First-principles data

r²SCAN run on Au2RuMoO6 [Cmmm] finished: E_f = -0.96 eV atom⁻¹
r²SCAN+rVV10 run on CrAlCoBSe₆ [No. 2] finished: magnetization M = 0.00 μB/atom
r²SCAN+U+rVV10 run on NiBiY₂O₆ [No. 69] finished: site magnetic moment (max.) = 1.57 Bohr magnetons, saturation magnetization = 0.00 T, magnitude of the spin polarisation of the Fermi-level density of states = 0.00 %, FM stabilisation energy against the most favourable competing order = -40 meV per magnetic atom
r²SCAN+U+rVV10 run on cubic N2O4 [Im-3] finished: magnetization M = 0.00 μB/atom
r²SCAN+rVV10 run on BeZnTe₂ [No. 115] finished: density = 5.43 g/cm3, decomposition energy ΔE_d (compound minus competing phases) = 20 meV/atom, cohesive energy (E_coh) = 3.12 eV atom⁻¹
r²SCAN+U+rVV10 run on VZnCuO₄ [No. 146] finished: E_f = -1.77 eV atom⁻¹
r²SCAN+rVV10 run on Co₃Mo₂ScGe₃ [No. 44] finished: density = 7.86 g/cm3, decomposition energy ΔE_d (compound minus competing phases) = -18 meV/atom, cohesive energy (E_coh) = 5.18 eV atom⁻¹
PBEsol+DMFT at 600 K with a fixed double counting run on Cr₂Ta₂C₃ [No. 166], double counting: fixed, bands: pbesol, kelvin: 600 finished: magnetic-ion contribution to the states at the poorer edge of the DMFT gap (0 if there is no gap or a wide band sets it) = 0.00 %
r²SCAN run on BaBe4O5 [C2] finished: average volume per atom = 10.1 Å3/atom
r²SCAN+rVV10 run on Sc₂BiF₃ [No. 107] finished: magnetization M = 0.00 μB/atom
r²SCAN+rVV10 run on BiYO [No. 139] finished: average volume per atom = 22.3 Å3/atom
r²SCAN run on Al₂MgCu₃O₆ [No. 12] (remark: the magnetic order is undecided) finished: magnetization M = 0.08 μB/atom
r²SCAN+rVV10 run on PtSeO₅ [No. 2] finished: average volume per atom = 13.0 Å3/atom
r²SCAN run on Na8TiO6 [I-4], (001) surface (remark: perhaps lowered by a distortion) finished: γ_surf = 0.48 J/m2
r²SCAN run on PtSrAs [No. 194] finished: average volume per atom = 23.7 Å3/atom
r²SCAN+U run on CuMgCoO3 [P21/m] finished: density = 5.56 g/cm3, decomposition energy ΔE_d (compound minus competing phases) = 25 meV/atom
r²SCAN+rVV10 run on TlGeSe [No. 166] finished: shear modulus = 19 GPa, E = 48 GPa
r²SCAN run on sinoite (Si₂ON₂) finished: magnetization M = 0.00 μB/atom
r²SCAN run on FeMn₄Cr₅H₁₀(001) slab [No. 83] finished: γ_surf = 1.46 J/m2
r²SCAN run on MgBe6C2N2 [R-3m] finished: shear modulus = 204 GPa, E = 457 GPa
r²SCAN+rVV10 run on RuFeCo₂S₅ [No. 82] finished: site magnetic moment (max.) = 2.52 Bohr magnetons, saturation magnetization = 0.02 T, FM stabilisation energy against the most favourable competing order = -81 meV per magnetic atom
r²SCAN run on Fe₄MgP₂ [No. 58] finished: shear modulus = 65 GPa, E = 165 GPa
r²SCAN run on Ti3C [Cm] finished: E_f = -0.55 eV atom⁻¹
r²SCAN+rVV10 run on Ni₂CoTiSb₄ [No. 156] finished: density = 7.87 g/cm3, decomposition energy ΔE_d (compound minus competing phases) = 153 meV/atom, cohesive energy (E_coh) = 4.11 eV atom⁻¹, density of states at the Fermi energy = 0.63 per eV per atom
r²SCAN+rVV10 run on Sn2SiO6 [P6322] finished: calculated band gap E_g = 1.66 eV
PBEsol+DMFT at 600 K run on MnSi₂B₂O₈ [No. 165], double counting: following, bands: pbesol, kelvin: 600 finished: magnetic-ion contribution to the states at the poorer edge of the DMFT gap (0 if there is no gap or a wide band sets it) = 70 %
r²SCAN run on InPt₄Y [No. 216] finished: magnetization M = 0.00 μB/atom
r²SCAN run on Be₁₇Tc₂ [No. 166] finished: density = 3.66 g/cm3, decomposition energy ΔE_d (compound minus competing phases) = 11 meV/atom, cohesive energy (E_coh) = 4.22 eV atom⁻¹, density of states at the Fermi energy = 0.24 per eV per atom
r²SCAN run on RuCoVTiAs₂ [No. 11] finished: shear modulus = 89 GPa, E = 229 GPa
PBEsol run on Fe11Ni9Si12 [Amm2] finished: shear modulus = 86 GPa, E = 227 GPa
r²SCAN+rVV10 run on Mn₂Be₂Zn₉As₂Te₁₀ [No. 115] finished: site magnetic moment (max.) = 4.00 Bohr magnetons, saturation magnetization = 0.00 T, FM stabilisation energy against the most favourable competing order = -437 meV per magnetic atom
r²SCAN run on CaCeEuYBi2Au2O12 [P1] finished: bulk modulus B_0 = 101 GPa